Crystal	Space group	Case	Functional	Remark	Result	expt.
Au3AgIn	P3m1	neutral gold vacancy (next to 2 Ag, 6 Au and 3 In), 30-atom host supercell	DFT-r2SCAN	doubtful	mean density of states in a window of roughly ±0.4 eV centred on E_F 0.362 states/eV per atom	-
NiAsSe	P2_13	-	DFT-r2SCAN	-	mean density of states in a window of roughly ±0.4 eV centred on E_F 0.478 states/eV per atom	-
TaNbAl6	P4/mmm	-	DFT-PBEsol	-	mean density of states in a window of roughly ±0.4 eV centred on E_F 0.173 states/eV per atom	-
PtNiSi2	Pmn21	-	PW91	-	mean density of states in a window of roughly ±0.4 eV centred on E_F 0.295 states/eV per atom	-
CuZnO2	P3m1	neutral O vacancy (next to 1 Cu and 3 Zn), 36-atom cell	DFT-PBEsol	-	mean density of states in a window of roughly ±0.4 eV centred on E_F 0.528 states/eV per atom	-
RuPt	P4/mmm	Ir substituting for Ru, under -1.6% of biaxial strain in the (001) plane, 1 in 16	DFT-PBEsol	-	mean density of states in a window of roughly ±0.4 eV centred on E_F 1.292 states/eV per atom	-
VS2	P6_3/mmc	-	DFT (LDA)	-	mean density of states in a window of roughly ±0.4 eV centred on E_F 0.611 states/eV per atom; spin polarisation in the vicinity of the Fermi level -10.23 %; highest spin magnetic moment among all atomic sites 0.677 μB	-
TaNbCN	R3m	-	LAK	-	mean density of states in a window of roughly ±0.4 eV centred on E_F 0.279 states/eV per atom	-
TaW2Mo2N5	P-6m2	niobium atom occupying a tungsten lattice site, 1 out of 8	DFT-r2SCAN	doubtful: the cells may differ in a second way, such as a distortion that only some of them made, so their differences needn't come from the stated change	mean density of states in a window of roughly ±0.4 eV centred on E_F 0.429 states/eV per atom	-
TaNb3N4	P-6m2	-	optB88-vdW	-	mean density of states in a window of roughly ±0.4 eV centred on E_F 0.113 states/eV per atom	-
InBPAs	P3m1	-	revPBE+D3(BJ)	-	mean density of states in a window of roughly ±0.4 eV centred on E_F 0.083 states/eV per atom	-
Zr4GeSb7	Pm	-	DFT-r2SCAN	-	mean density of states in a window of roughly ±0.4 eV centred on E_F 0.269 states/eV per atom	-
TaSiC2	P3m1	-	DFT-PBEsol	-	mean density of states in a window of roughly ±0.4 eV centred on E_F 0.407 states/eV per atom	-
HfTaSe4	P-3m1	niobium atom occupying a tantalum lattice site, 1 out of 4	DFT-PBE	-	mean density of states in a window of roughly ±0.4 eV centred on E_F 0.356 states/eV per atom	-
Li2NbO2	P-3m1	-	DFT-PBEsol	-	mean density of states in a window of roughly ±0.4 eV centred on E_F 0.193 states/eV per atom	-
Re2MoO9	Cmmm	neutral rhenium vacancy, 24-atom host supercell	DFT-PBE	doubtful	mean density of states in a window of roughly ±0.4 eV centred on E_F 0.325 states/eV per atom	-
tetrataenite (NiFe)	-	-	DFT-PBEsol	-	mean density of states in a window of roughly ±0.4 eV centred on E_F 0.800 states/eV per atom; spin polarisation in the vicinity of the Fermi level -24.88 %; highest spin magnetic moment among all atomic sites 2.542 μB	Fe0.5Ni0.5 (alloy, Fm-3m): ordered moment = 2.54 μB (single crystal, for Fe, 300 K, disordered, neutron scattering)
W3MoGeSi7	Pm	-	DFT-r2SCAN	-	mean density of states in a window of roughly ±0.4 eV centred on E_F 0.110 states/eV per atom	-
PtSSe	P2_1/m	neutral selenium vacancy, 24-atom host supercell	GFN1-xTB (tight binding)	doubtful: it relaxed to a cell whose proportions differ from the given one's by over 8%	mean density of states in a window of roughly ±0.4 eV centred on E_F 0.351 states/eV per atom	-
Pd6ZnHg	P-6m2	neutral Zn-on-Pd antisite (site 2 of 2), 24-atom cell	DFT (LDA)	doubtful	mean density of states in a window of roughly ±0.4 eV centred on E_F 0.705 states/eV per atom	-
CoNiSi4	P4/mmm	ruthenium atom occupying a cobalt lattice site, 1 out of 4	AM05	-	mean density of states in a window of roughly ±0.4 eV centred on E_F 0.236 states/eV per atom	-
WZr3Se8	Pmm2	-	DFT-r2SCAN	-	mean density of states in a window of roughly ±0.4 eV centred on E_F 0.380 states/eV per atom	-
Cu	-	neutral interstitial copper, 27-atom host supercell	DFT-PBEsol	-	mean density of states in a window of roughly ±0.4 eV centred on E_F 0.303 states/eV per atom	-
TiAlGa2O6	R3	-	DFT-PBEsol	doubtful	mean density of states in a window of roughly ±0.4 eV centred on E_F 0.343 states/eV per atom; spin polarisation in the vicinity of the Fermi level 94.45 %	-